Computed values

Mg3Pd4Hg2 [P-3m1] by PBEsol -> formation energy -0.49 eV per atom
CaAuMg₃ [I4mm] by WC (remark: doubtful: it includes the strain energy of another functional's geometry) -> formation energy -0.34 eV per atom
Ca₂Cu₂PAs [P6̄m2] by r²SCAN -> formation energy -0.96 eV per atom
Ta2MnRu3 [P4/mmm] by PBEsol -> formation energy -0.24 eV per atom
Th₄N₂As₂SO [C222] by LAK -> formation energy -2.01 eV per atom
AlGa₃P₂As₂ [Cm] by r²SCAN+D3(BJ) (remark: doubtful: it includes the strain energy of another functional's geometry) -> formation energy -0.52 eV per atom
Pd₂ZrPb₃ [Fmm2] by r²SCAN -> formation energy -0.23 eV per atom
Sr₃Lu₂O₅Te [P4/mmm] by PBEsol -> formation energy -2.91 eV per atom